Q: What does CCSD(T)//PBE0-D3(BJ) give for the gas-phase reaction Nb(NtBu)F3 → Nb(NtBu)F2 + F (remark: not checked against measurements)?
A: The bond dissociation enthalpy at 298 K is 593.5 kJ/mol.

Task: estimate the ωB97M-V//PBE0-D3(BJ) result for the gas-phase reaction W(NtBu)2(NEt2)2 → W(NtBu)2(NEt2) + NEt2 (remark: not checked against measurements).
Answer: bond dissociation enthalpy at 298 K 348.3 kJ/mol, Gibbs energy of reaction at 298 K and 1 bar 285 kJ/mol, Gibbs energy of reaction at 500 K and 1 bar 240 kJ/mol and Gibbs energy of reaction at 700 K and 1 bar 196 kJ/mol

Q: What does ωB97M(2)//PBE0-D3(BJ) give for the gas-phase reaction AsCl2(NCO) → AsCl2 + NCO (remark: not checked against measurements)?
A: The bond dissociation enthalpy at 298 K is 322.7 kJ/mol.

Q: What does ωB97M-V//PBE0-D3(BJ) give for the gas-phase reaction ZrCl3(acac) → ZrCl2(acac) + Cl (acac: acetylacetonato) (remark: not checked against measurements)?
A: The bond dissociation enthalpy at 298 K is 418.6 kJ/mol, the Gibbs energy of reaction at 298 K and 1 bar is 383 kJ/mol, the Gibbs energy of reaction at 500 K and 1 bar is 356 kJ/mol and the Gibbs energy of reaction at 700 K and 1 bar is 330 kJ/mol.